Calculated properties

Task: estimate the ωB97M-V//ωB97X-D3(BJ) result for gaseous C2H5Cl (name: chloroethane).
Answer: Cl 3p character of the added electron's orbital in the dissociated anion 82 %, C 2p character of the added electron's orbital in the dissociated anion 15 % and RMS orbital radius r_rms of the additional electron in the fragmented negative ion 2.0 Å